DFT results

Si$_{3}$Ge$_{5}$ (space group #160), -1.5% (0001) biaxial strain; B3PW91; computed smallest valence-to-conduction band gap at the same k-point: 1.894 eV